Computed values

1. MgV₂Se₄ (space group #227): mBEEF total magnetic moment per atom 0.57 Bohr magnetons per atom
2. WO₂ (space group #160): DD-r2SCANH computed minimum vertical band gap 2.330 eV
3. Nb₂CoCuAl₄ (space group #166): r²SCAN volume 14.5 A^3/atom
4. BaSrTiRuO₆ (space group #216), +3% uniaxial strain parallel to [111]: MS-PBEl total magnetic moment per atom 0.20 Bohr magnetons per atom
5. Ba₂MgHgO₄ (space group #10): PBEsol D_calc 5.154 g/cc, nearest-neighbor distance averaged over all atoms 2.088 Å, a 6.827 Å, b 4.053 Å, unit cell dimension c 6.985 Å, lattice angle β of the conventional cell 110.1 °
6. LiEuBi (space group P63/mmc): r²SCAN computed band gap 0.00 eV
7. CuGa₂Te₄ (space group #39): HISS density of states within about 0.4 eV of the Fermi energy 0.383 states/eV per atom
8. alpha′-Ag₃In (space group #221), +2.4% uniaxial strain parallel to [111]: LDA density of states within about 0.2 eV of the Fermi energy 0.303 states/eV per atom, average vF 12.17 10⁵ m/s, energy relative to the unstrained structure 4.567 meV atom⁻¹, tension-positive uniaxial stress 3.384 GPa
9. KAl₆ (space group #221): HSE06 computed band gap 0.00 eV
10. TiMo₂S₈ (space group #164), P = 2 GPa: GFN1-xTB (tight binding) volume 21.1 A^3/atom
11. HfZrSnS₆ (space group #148): rev-vdW-DF2 volume 22.7 A^3/atom
12. Ge₂Ga₂Te₅ (space group #164): vdW-DF-C09 volume 26.8 A^3/atom
13. MgHgPt₃Si (space group #160): HSE06 density of states within about 0.2 eV of the Fermi energy 0.138 states/eV per atom
14. MoRh₃Co₂ (space group #187): PBEsol+SOC density of states within about 0.2 eV of the Fermi energy 0.945 states/eV per atom, highest spin moment of any atom 1.798 Bohr magnetons, maximum absolute site-resolved orbital moment m_orb 0.102 Bohr magnetons
15. Ta3SnGe5 (space group C2): HSE06 volume 16.7 A^3/atom
16. MnFe₂PdCo₂ (space group #99): PBEsol a 2.770 Å, unit cell dimension c 9.366 Å, D_calc 9.033 g/cc, nearest-neighbor distance averaged over all atoms 2.462 Å
17. Mg₂SnS₄ (space group #164): r²SCAN elastic stiffness constant C13 29.52 GPa, elastic stiffness constant C33 139.8 GPa, elastic stiffness constant C44 23.01 GPa, Poisson's ratio (Voigt–Reuss–Hill average) 0.293, vL (polycrystal) 5.277 km s⁻¹, polycrystalline shear wave velocity 2.854 km s⁻¹
18. C₁₃H₁₁Br₂N₂Sb (space group #8), +2% (001) biaxial strain, out-of-plane dimension fixed: r²SCAN nearest-neighbor distance averaged over all atoms 1.292 Å, shortest bond length from N to its first coordination sphere 1.327 Å, longest N–X distance (X = first-shell neighbor) 1.354 Å
19. HfTiNbGa (space group P4mm), on the lattice of HfTiNbSn: PBEsol Debye temperature derived from elastic moduli 257.6 K
20. h-ZrRuP, +1% (11-20) biaxial strain, out-of-plane dimension fixed: PBEsol (remark: doubtful: the average over energy may be far from the value at the Fermi level itself, and can even change the other way) density of states within about 0.2 eV of the Fermi energy 0.642 states/eV per atom
21. Ir7RhNi2 (space group P3m1), -3% uniaxial strain along [0001]: r2SCAN+SOC (remark: doubtful: the average over energy may be far from the value at the Fermi level itself, and can even change the other way) density of states within about 0.2 eV of the Fermi energy 1.215 states/eV per atom
22. Ni₂InBi (space group #99): HSE06 min. optical phonon freq. at Γ (imag. as negative) 61.50 cm⁻¹
23. MgZrF₆ (space group #123), (001)-plane biaxial strain: +1.6%: r²SCAN volume 17.2 A^3/atom
24. Ta6WMo (space group I4/mmm), +1% biaxial strain in the (110) plane, other dimensions held: TM density of states within about 0.2 eV of the Fermi energy 1.134 states/eV per atom